Within r²SCAN, As substituting for Si at the (103)[010] symmetric tilt grain boundary in C11b MoSi2 (most stable site, one solute atom per 0.99 nm²) is found to have a solute-to-nearest-Mo distance for the As solute of 2.58 Å, a solute-to-nearest-Si distance for the As solute of 2.66 Å, a q_Bader of the As solute of -0.57 e and a Voronoi volume V_V of solute As of 14.0 Å^3.